{"compound": "monoclinic HfO2", "space_group": "P21/c", "system": "N on O's site, on the O site with 3 Hf neighbours at a mean 2.08 Å, net spin 1 μB at charge +2 and 0 μB at charge +1, in a metastable form at charge +2", "method": "HSE06", "remark": "one charge is never the lowest (negative U)", "mass-weighted displacement ΔQ between the charge states (+2/+1) [amu^½ Å]": 2.68, "largest displacement of an atom between the charge states (+2/+1) [Å]": 0.16}
{"compound": "β-silicon nitride", "system": "interstitial gold atom (Auᵢ), total magnetic moment 1 μB for q = 0 and 0 μB for q = -1", "method": "DD-r²SCAN", "mass-weighted displacement ΔQ between the charge states (0/-1) [amu^½ Å]": 1.27, "largest displacement of an atom between the charge states (0/-1) [Å]": 0.11}